DFT results

r²SCAN+rVV10 run on amorphous TiO2, one H2O molecule, at one cell's bottleneck, in a ring of 5 Ti and 5 O atoms, centred 1.4 Å from the nearest atom of the undisturbed glass, closest contact H to O 1.41 Å (remark: a learned potential made the glass; bonds of the glass change; for the intact gas, which may also react with the glass) finished: length of the jump through the saddle point = 2.5 Å, Δr_max of the glass atoms (initial to final state of the jump) = 1.0 Å, hopping barrier for that one jump from its shallower minimum, using coarser settings = 0.14 eV, ETS − E(deeper site) for that single hop at coarser settings = 1.03 eV
PBE0-D3(BJ)/SMD//B3LYP-D4 run on the aqueous reaction HF + GeH2F(SiH3) → GeHF2(SiH3) + H2, undissociated molecules at 1 mol/L in pure water, no explicit solvent (remark: checked against only a few measurements; the continuum hydrates HF too weakly) finished: free energy of reaction ΔGr (T = 25 °C) = -36.2 kJ/mol
HSE06+D3(BJ) run on interstitial H near the interface of h-BN on monolayer MoS2, 3.6 Å into the h-BN from interface 2, bonded to 1 N at charge +1, bonded to 2 B at charge -1 (remark: one site in one model; one charge is only metastable; includes a wider rearrangement of the stack; not converged with the cell's size; this method missed its lab check; includes rebonding) finished: vertical level above valence band of monolayer MoS2 (charge 0 to +1) = 0.07 eV, energy gained by relaxing the defect in charge state +1 from the geometry of charge state 0 = 3.22 eV, ΔQ (+1/0) = 72.4 amu^½ Å
transition-state theory on rev-vdW-DF2//r²SCAN+rVV10 run on pristine Ru(0001), reaction HfCp(NMe2)3 → C11H22HfN3* + H* (by C-H scission; HfCp(NMe2)3 = (cyclopentadienyl)tris(dimethylamido)hafnium) at a full inhibitor layer of butanal (bound by butanal → C4H7O* + ½ H2; 3.8 per nm²), A = 1.57 nm², P = 10 Pa (remark: not checked against measurements; a product has no bond to the surface, and might desorb; an unconfirmed saddle; assumes that the H is carried off; with estimated vibrations) finished: log10 of the net rate per site in s⁻¹ at 150 °C, ignoring competing reactions = -12.2, log10 of the net rate per site in s⁻¹ at 250 °C, ignoring competing reactions = -11.2, log10 of the net rate per site in s⁻¹ at 350 °C, ignoring competing reactions = -10.5